Simulation summary

zinc-blende ZnSe [F-43m], Be on Zn's site, neutral | DFT-HSE06 (remark: a lower structure may have been missed; this charge state may not be the stable one) | distance from Be to Se (the 4 nearest Se): 2.29 Å | stretching force constant between Be and Se (the 4 nearest Se): 2.8 eV/Å²